When the reaction SiFI3* → SiI3* + F* on Si-terminated hexagonal MoSi2(10-11) is calculated with optB88-vdW//rev-vdW-DF2 (remark: the same calculation in rev-vdW-DF2 missed its lab check), the activation barrier from the adsorbed reactant is 1.03 eV and the energy of the transition state relative to the gas-phase reactant is 0.21 eV.

We ran r2SCAN+rVV10//rev-vdW-DF2 on SiH<sub>3</sub>Cl* → SiH<sub>2</sub>Cl* + H* on Br-precovered, Si-terminated TaSi<sub>2</sub>(10-12) (7.9 Br/nm²) (1.53 nm² cell) (remark: the same calculation in rev-vdW-DF2 missed its lab check on clean surfaces' barriers; the surface itself rearranges; an adsorbed state may be short-lived; the layer has a lower arrangement that the search missed; may include a further rebuilding of the surface) and found that its activation barrier from the adsorbed reactant is 1.10 eV.

When the reaction Ru(CH3CH(CH2)CH3)F4* → RuF4* + CH3CH(CH2)CH3* on Al/Ru-terminated RuAl(110) is calculated with optB88-vdW//rev-vdW-DF2 (remark: the same calculation in rev-vdW-DF2 missed its lab check), the activation barrier from the adsorbed reactant is 1.71 eV.

When the loss of one Cl atom from adsorbed MoCl<sub>5</sub> to the Mo(110) surface, leaving MoCl<sub>4</sub>* and Cl*, at an aluminum precoverage of 14.3 atoms per nm² (1.12 nm² cell) is calculated with optB88-vdW//rev-vdW-DF2 (remark: the same calculation in rev-vdW-DF2 missed its lab check on clean surfaces' barriers; it may split as it lands), the activation barrier from the adsorbed reactant is 0.05 eV.

When CH<sub>3</sub>CCH* dissociation to CH<sub>3</sub>CC* and H* on the Al/Ni-terminated NiAl(110) surface at a preadsorbed Al(CH<sub>3</sub>) coverage of 5.3 nm⁻² (0.94 nm² cell) is calculated with optB88-vdW//rev-vdW-DF2 (remark: the same calculation in rev-vdW-DF2 missed its lab check on clean surfaces' barriers; the layer rearranges into a higher form than its reference, and a lower one may exist), the activation barrier from the adsorbed reactant is 1.81 eV, the reverse activation barrier from the separately adsorbed products is 1.27 eV and the energy of the transition state less that on the clean surface, both relative to the gas is 0.56 eV.

We ran rev-vdW-DF2 on the reaction Zr(cyclo[CCHCHCHCH])Cl3* → ZrCl3* + cyclo[CCHCHCHCH]* on Si-terminated ZrSi2(021) (axes c < a < b) (remark: this method missed its lab check; close to its periodic image, so may depend on the cell's size; DFT didn't follow the whole path) and found that its activation barrier from the adsorbed reactant is 0.84 eV.

We ran optB88-vdW//rev-vdW-DF2 on the reaction Ni(CH2CHCH2)(Cp)* → Ni(CH2CHCH)(Cp)* + H* on Al-terminated Ni2Al3(10-11) (remark: the same calculation in rev-vdW-DF2 missed its lab check; the barrier may be too low, as DFT didn't follow the whole path) and found that its activation barrier from the adsorbed reactant is 0.56 eV and its energy of the transition state relative to the gas-phase reactant is -0.70 eV.

When the reaction ZrCp2Cl2* → Zr(cyclo[CCHCHCHCH])CpCl2* + H* on Al-terminated D023-ZrAl3(110) is calculated with r2SCAN+rVV10//rev-vdW-DF2 (remark: the same calculation in rev-vdW-DF2 missed its lab check), the activation barrier from the adsorbed reactant is 0.89 eV and the energy of the transition state relative to the gas-phase reactant is -0.15 eV.

We ran RPBE//rev-vdW-DF2 on the reaction CH2C(CH)NH2* → CH2C(CH)NH* + H* on Al/Cu-terminated θ-CuAl2(101) (remark: the surface itself rearranges) and found that its activation barrier from the adsorbed reactant is 1.56 eV.

When the elementary reaction SiCl<sub>4</sub>* → SiCl<sub>3</sub>* + Cl* on the Si-terminated (111) surface of C54-phase TiSi<sub>2</sub> at a preadsorbed F coverage of 13.2 nm⁻² (1.36 nm² cell) is calculated with optB88-vdW//rev-vdW-DF2 (remark: the same calculation in rev-vdW-DF2 missed its lab check on clean surfaces' barriers; the surface itself rearranges; the layer rearranges into a lower form than its reference; the layer has a lower arrangement that the search missed; the barrier may be too high, as the path starts above the reactants' lowest state; counts from the reactant's rearranged layer; the top may be too high, as its layer is in a higher form than the reactant's; the search may have missed a lower arrangement of the layer; may include a further rebuilding of the surface; the layer is metastable), the activation barrier from the adsorbed reactant is 2.86 eV.

We ran r2SCAN+rVV10//rev-vdW-DF2 on SiH<sub>3</sub>CH<sub>3</sub>* → CH<sub>3</sub>* + SiH<sub>3</sub>* over NiSi(111) terminated by Ni and Si, acac precoverage 1.9 nm⁻² (1.54 nm² cell, acac: acetylacetonate) (remark: the same calculation in rev-vdW-DF2 missed its lab check on clean surfaces' barriers; only an estimate, as no saddle converged) and found that its activation barrier from the adsorbed reactant is 1.48 eV, its reverse activation barrier from the separately adsorbed products is 2.58 eV and its energy of the transition state relative to the gas-phase reactant is 1.05 eV.

We ran rev-vdW-DF2 on the surface reaction SiCl<sub>4</sub>* → SiCl<sub>3</sub>* + Cl* on CsCl-type RuSi (110), Ru/Si-terminated, carrying 6.2 Cl per nm² beforehand (0.97 nm² cell) (remark: this method missed its lab check on clean surfaces' barriers; the search may have missed a lower arrangement of the layer; DFT didn't follow the whole path) and found that its activation barrier from the adsorbed reactant is 1.60 eV and its energy of the transition state relative to the gas-phase reactant is 1.27 eV.

When AlCl3F(ads) → AlCl3(ads) + F(ads) on Al-terminated Al3Ta(110) at an F precoverage of 8.6 nm⁻² (supercell area of 1.4 nm²) is calculated with rev-vdW-DF2 (remark: this method missed its lab check on clean surfaces' barriers; the surface itself rearranges; an adsorbed state may be short-lived; only an estimate, as no saddle converged), the activation barrier from the adsorbed reactant is 1.79 eV.

When CH<sub>2</sub>* → CH* + H* on Si-terminated IrSi(011) (b < a < c) with 7.6 Si nm⁻² preadsorbed (1.57 nm² cell) is calculated with RPBE//rev-vdW-DF2, the activation barrier from the adsorbed reactant is 1.44 eV, the reverse activation barrier from the separately adsorbed products is 1.80 eV and the energy of the transition state less that on the clean surface, both relative to the gas is -0.84 eV.

We ran optB88-vdW//rev-vdW-DF2 on the elementary step CH<sub>3</sub>CO* + * → CH<sub>3</sub>C* + O* on Rh(100) (remark: the same calculation in rev-vdW-DF2 missed its lab check) and found that its activation barrier from the adsorbed reactant is 0.93 eV.

When the reaction Ni(tmeda)Cl* → Ni(tmeda)* + Cl* on Si-terminated NiSi2(111) (tmeda: tetramethylethylenediamine) is calculated with optB88-vdW//rev-vdW-DF2 (remark: the same calculation in rev-vdW-DF2 missed its lab check), the activation barrier from the adsorbed reactant is 0.26 eV.

When the reaction CoCp(CO)2* → Co(CO)2* + (Cp)* on Si-terminated CoSi2(111) precovered with 8.1 H per nm² (1.49 nm² cell) is calculated with r2SCAN+rVV10//rev-vdW-DF2 (remark: the same calculation in rev-vdW-DF2 missed its lab check on clean surfaces' barriers; the layer has a lower arrangement that the search missed; DFT didn't follow the whole path), the activation barrier from the adsorbed reactant is 0.82 eV and the energy of the transition state relative to the gas-phase reactant is -0.44 eV.

When the reaction Ti(CH3)(NH3)Cp2* → Ti(NH3)Cp2* + CH3* on N/Ti-terminated TiN(100) is calculated with optB88-vdW//rev-vdW-DF2 (remark: the same calculation in rev-vdW-DF2 missed its lab check; only an estimate, as no saddle converged), the activation barrier from the adsorbed reactant is 0.57 eV.

When the reaction Ta(N(CH3)2)4(NH2)* → Ta(N(CH3)2)3(NH2)* + N(CH3)2* on N-terminated ε-TaN(10-11) is calculated with r2SCAN+rVV10//rev-vdW-DF2 (remark: the same calculation in rev-vdW-DF2 missed its lab check), the activation barrier from the adsorbed reactant is 0.61 eV.

When the reaction Hf(NH3)(Cp)* → Hf(NH2)(Cp)* + H* on Hf/N-terminated HfN(100) is calculated with rev-vdW-DF2 (remark: this method missed its lab check; the barrier may be too low, as DFT didn't follow the whole path), the activation barrier from the adsorbed reactant is 0.27 eV.

When the reaction SiH<sub>2</sub>Cl<sub>2</sub>* → SiHCl<sub>2</sub>* + H* on Ni-terminated δ-Ni<sub>2</sub>Si(100) (axes b < a < c) precovered with 2.9 PF<sub>3</sub> per nm² (1.05 nm² cell) is calculated with r2SCAN+rVV10//rev-vdW-DF2 (remark: the same calculation in rev-vdW-DF2 missed its lab check on clean surfaces' barriers; the layer rearranges into a higher form than its reference, and a lower one may exist; it may split as it lands), the activation barrier from the adsorbed reactant is 0.06 eV.

When the reaction Ru(acac)2(CO)<sub>2</sub>* → Ru(acac)2(CO)* + CO* on Ru(10-15) precovered with 8.9 H per nm² (1.69 nm² cell, acac: acetylacetonate) is calculated with r2SCAN+rVV10//rev-vdW-DF2 (remark: the same calculation in rev-vdW-DF2 missed its lab check on clean surfaces' barriers), the activation barrier from the adsorbed reactant is 0.04 eV.

When the reaction Ti(N(CH3)2)2Cl2* → Ti(N(CH3)2)Cl2* + N(CH3)2* on Al-terminated γ-TiAl(110) precovered with 3.7 CH3CH(CH2)CH3 per nm² (1.37 nm² cell) is calculated with RPBE//rev-vdW-DF2 (remark: the surface itself rearranges; the layer rearranges into a higher form than its reference, and a lower one may exist; may include a further rebuilding of the surface; the reactant is unbound in this method, so this means little), the activation barrier from the adsorbed reactant is 4.79 eV.

We ran optB88-vdW//rev-vdW-DF2 on the reaction CH3OH* → CH3* + OH* on Ir(111) precovered with 1.9 (MeCp) per nm² (1.61 nm² cell) (remark: the same calculation in rev-vdW-DF2 missed its lab check on clean surfaces' barriers) and found that its activation barrier from the adsorbed reactant is 1.89 eV, its reverse activation barrier from the separately adsorbed products is 2.20 eV and its energy of the transition state relative to the gas-phase reactant is 1.28 eV.

When the reaction Al(hfac)Cl* → AlCl* + hfac* on Al/Cu-terminated η2-CuAl(001) (axes b < c < a) (hfac: hexafluoroacetylacetonate) is calculated with RPBE//rev-vdW-DF2 (remark: the saddle has no imaginary mode on a rigid slab; the barrier may be too low, as DFT didn't follow the whole path), the activation barrier from the adsorbed reactant is 1.43 eV.

We ran rev-vdW-DF2 on the reaction Al(C2H5)2(EtCp)* → Al(C2H5)2* + (EtCp)* on Al/Ir-terminated IrAl(110) (remark: this method missed its lab check; an adsorbate's ring lies on the surface, and has nearly left its metal) and found that its activation barrier from the adsorbed reactant is 0.70 eV.

When the reaction CH3CHCH2* → CH2CHCH2* + H* on Si-terminated PtSi(011) (axes b < a < c) precovered with 12.7 Pt per nm² (1.58 nm² cell) is calculated with optB88-vdW//rev-vdW-DF2 (remark: the same calculation in rev-vdW-DF2 missed its lab check on clean surfaces' barriers; the surface itself rearranges; the layer rearranges into a lower form than its reference; the layer has a lower arrangement that the search missed; counts from the reactant's rearranged layer; the layer is metastable), the activation barrier from the adsorbed reactant is 0.80 eV.

We ran RPBE//rev-vdW-DF2 on the dissociation of adsorbed SiH<sub>3</sub>CH<sub>3</sub> into adsorbed CH<sub>3</sub> and SiH<sub>3</sub> on Si-terminated Mo<sub>3</sub>Si(110) with 8.9 preadsorbed Cl atoms per nm² (1.35 nm² cell) (remark: the layer rearranges into a higher form than its reference, and a lower one may exist) and found that its activation barrier from the adsorbed reactant is 4.38 eV, its reverse activation barrier from the separately adsorbed products is 1.26 eV and its energy of the transition state relative to the gas-phase reactant is 4.44 eV.

When the reaction Ti(N(CH3)2)2Cl2* → Ti(N(CH3)2)2Cl* + Cl* on Al-terminated Al3Ti(110) precovered with 2.9 CH3CH(CH2)CH3 per nm² (1.4 nm² cell) is calculated with optB88-vdW//rev-vdW-DF2 (remark: the same calculation in rev-vdW-DF2 missed its lab check on clean surfaces' barriers; the layer rearranges into a higher form than its reference, and a lower one may exist; the barrier may be too high, as the path starts above the reactants' lowest state; the search may have missed a lower arrangement of the layer), the activation barrier from the adsorbed reactant is 0.68 eV.

When the elementary step BN(C(CH<sub>3</sub>)(NCH<sub>3</sub>))(CH<sub>3</sub>)* → B* + Me-amd* over Co(0001) (Me-amd: N,N'-dimethylacetamidinate) is calculated with RPBE//rev-vdW-DF2, the activation barrier from the adsorbed reactant is 1.97 eV.

We ran optB88-vdW//rev-vdW-DF2 on the reaction Ti(CH2)(CH3)Cp2* → Ti(CH3)Cp2* + CH2* on Si/Ti-terminated Ti5Si3(0001) (remark: the same calculation in rev-vdW-DF2 missed its lab check; a bond is so stretched that an adsorbate may be little more than its pieces; the program warned about an electronic state; an adsorbate's ring lies on the surface, and has nearly left its metal; the barrier may be far too high, as the path may not begin at the reactant's lowest pose) and found that its activation barrier from the adsorbed reactant is 0.77 eV.

When SiCl<sub>4</sub>* → SiCl<sub>3</sub>* + Cl* on I-precovered, Si-terminated NbSi<sub>2</sub>(10-12) (5.2 I/nm²) (1.53 nm² cell) is calculated with RPBE//rev-vdW-DF2 (remark: the surface itself rearranges; the reactant is unbound in this method, so this means little), the activation barrier from the adsorbed reactant is 2.07 eV.